DFT results

When trigonal SnSiC$_{2}$ (P3m1) (-1.5% biaxial strain in the (0001) plane) is calculated with GGA-PBEsol, the energy relative to the unstrained cell is 7.735 meV/atom and the mean in-plane stress, positive in tension is -6.507 GPa.

We ran CHGNet 0.3.0 (machine-learned potential) on orthorhombic titanium vanadium oxide (Ti$_{5}$VO$_{10}$) (Amm2) (+1% biaxial strain in the (001) plane) and found that its energy relative to the unstrained cell is 1.025 meV/atom and its mean in-plane stress, positive in tension is 1.394 GPa.

We ran PET-OMat-S (machine-learned potential) on monoclinic Co-Ni-Cu compound Co$_{2}$Ni$_{3}$Cu$_{2}$ (Cm) (+1.6% uniaxial strain along [001], other dimensions held) and found that its energy relative to the unstrained cell is 2.215 meV/atom and its uniaxial stress, positive in tension is 3.953 GPa.

We ran SevenNet-0 (machine-learned potential) on tetragonal Fe-Ga-Sn compound Fe$_{6}$GaSn (P4/mmm) (+0.75% shear strain between [100] and [001]) and found that its energy relative to the unstrained cell is 0.192 meV/atom and its shear stress is 0.628 GPa.

We ran r²SCAN on CdHgSeTe (P3m1) (-2% biaxial strain in the (0001) plane) and found that its energy relative to the unstrained cell is 6.106 meV/atom and its mean in-plane stress, positive in tension is -1.535 GPa.

We ran GGA-PBEsol on β-quartz silica (+1.6% biaxial strain in the (0001) plane, other dimensions held) and found that its energy relative to the unstrained cell is 5.680 meV/atom and its mean in-plane stress, positive in tension is 4.401 GPa.

We ran MACE-MPA-0 (machine-learned potential) on trigonal zinc cadmium selenide (ZnCdSe$_{2}$) (P3m1) (+3.6% biaxial strain in the (0001) plane) and found that its energy relative to the unstrained cell is 18.14 meV/atom and its mean in-plane stress, positive in tension is 2.878 GPa.

When monoclinic tungsten trioxide (P2$_{1}$/c) (-1% uniaxial strain along [010]) is calculated with GGA-PBEsol, the energy relative to the unstrained cell is 0.507 meV/atom and the uniaxial stress, positive in tension is -0.772 GPa.

When orthorhombic Ir-Cu-Al compound IrCu$_{3}$Al$_{8}$ (C222) (+1% biaxial strain in the (001) plane) is calculated with MACE-MPA-0 (machine-learned potential), the energy relative to the unstrained cell is 1.897 meV/atom and the mean in-plane stress, positive in tension is 1.960 GPa.

When defect chalcopyrite CdGa2Te4 (I-4) (+0.75% uniaxial strain along [001]) is calculated with SevenNet-0 (machine-learned potential), the energy relative to the unstrained cell is 0.108 meV/atom and the uniaxial stress, positive in tension is 0.141 GPa.

We ran EDIP (force field) on 3C-silicon carbide (F$\bar{4}$3m) (+2.25% biaxial strain in the (110) plane, other dimensions held) and found that its energy relative to the unstrained cell is 18.14 meV/atom and its mean in-plane stress, positive in tension is 12.12 GPa.

We ran GGA-PBEsol on cubic Al-Ga-Bi compound Al$_{3}$GaBi$_{4}$ (P$\bar{4}$3m) (+1% biaxial strain in the (001) plane, other dimensions held) and found that its energy relative to the unstrained cell is 1.649 meV/atom and its mean in-plane stress, positive in tension is 0.916 GPa.